Calculated properties

formula	space group	theory	magnetization M [μB/atom]
tetragonal Sr2TiRuO6	#123	rVV10	0.07